RPBE gives magnesium diffusion along the Σ5 (210)[001] symmetric tilt grain boundary in fcc aluminum (remark: the same calculation in r2SCAN missed its lab check) a segregation energy relative to the most stable site in bulk Al (negative = favourable) of -0.35 eV.